Simulation summary

Q: What does ωB97X give for BiSbSe3 [C2/m]?
A: The calculated electronic band gap is 4.93 eV.

Q: What does rev-vdW-DF2 give for ordered In0.5Ga0.5S0.5Se0.5 [P3m1]?
A: The ΔH_f is -0.54 eV per atom.

Q: What does DFT (PBEsol) give for Al2PtNiCo3Ti3 [Cm] (-2.4% uniaxial strain along [010])?
A: The net magnetic moment μ is 0.09 μB/atom.

Q: What does DFT (PBEsol) give for Cu8In2Sb [C2/m]?
A: The calculated density is 8.910 g/cm³, the average nearest-neighbor distance is 2.526 Å, the lattice parameter a is 6.992 Å, the b-axis lattice constant is 13.11 Å, the cell parameter along the c axis is 4.557 Å and the β angle of the conventional unit cell is 129.9 °.